DFT results

Q: What does PET-MAD, on structures that it relaxed and DFT didn't give for the Ba₂SnTe₃(201̄) surface (C2/c) (remark: on (20−1), O next to Ba, H to Te)?
A: The H₂O dissociation barrier starting from the gas-phase molecule, with energies and relaxed structures from a machine-learned interatomic potential is 0.35 eV, the activation energy for H₂O* dissociation (ML potential energies and geometries) is 0.99 eV, the energy of the H₂O dissociation transition state, optimised and evaluated with a machine-learned interatomic potential is 0.35 eV and the co-adsorption energy of neighbouring H₂O fragments from a machine-learning interatomic potential at its own optimised geometries is 0.35 eV.

Q: What does PET-MAD, on structures that it relaxed and DFT didn't give for the TiTa₃B₄(001) surface (Pmm2) (remark: on the Ti side of (001), with the saddle 0.75 eV below the gas)?
A: The H₂O dissociation barrier starting from the gas-phase molecule, with energies and relaxed structures from a machine-learned interatomic potential is 0.00 eV.